{"formula": "Ca1 H8 Mn2 O8", "sg": "I4_1/a", "xc": "r²SCAN+U+rVV10", "ΔHf [eV per atom]": -1.6}
{"formula": "Ca2RuCu", "sg": "Amm2", "xc": "r2SCAN meta-GGA", "ΔHf [eV per atom]": 0.1}
{"formula": "F6 Na1 Tl2 W1", "sg": "Fm-3m", "xc": "r2SCAN meta-GGA", "ΔHf [eV per atom]": -2.3}
{"formula": "CuGaI4", "sg": "P-42c", "xc": "r²SCAN+rVV10", "ΔHf [eV per atom]": -0.4}